* orthorhombic InAl3PAs3 [No. 25], uniaxial strain ∥ [010]: -2%: DFT-r2SCAN strain-induced change in total energy 3.373 meV per atom, uniaxial stress σ (positive in tension) -2.316 GPa
* Ruddlesden-Popper Ba2SnO4 [I4/mmm], +0.5% uniaxial strain along [001]: G0W0+BSE index of refraction at 589 nm (excitons included) 2.079
* orthorhombic La2Y2O4TeSe [No. 38]: AM05 electron band mass 3.68 m₀
* NaB2NbO6 [R-3]: MACE-MPA-0 (machine-learned potential) lowest zone-center optical phonon frequency (negative if imaginary) 133.3 cm-1
* cubic Hf3TiCN3 [No. 221]: PBEsol+DMFT long-time d-shell moment in the paramagnet (maximum over sites) 0.222 μ_B, max. instantaneous d moment 1.472 μ_B, quasiparticle mass renormalization 1.185
* Mg3CdGe8 [R-3m]: AM05 DOS near EF (about ±0.4 eV) 0.269 states/eV per atom
* NbIrLi [P-62m]: DFT-HSE06 theoretical E_gap 0.0 eV
* MgTi2B6 [P6/mmm], on the lattice of MgSc2B6: DFT-PBEsol ρph(300 K) in the ab plane 16.06 μΩ cm, c-axis electron-phonon resistivity at 300 K 23.18 μΩ cm, electron-phonon coupling constant λ 0.326, electron mean free path at 300 K 9.186 nm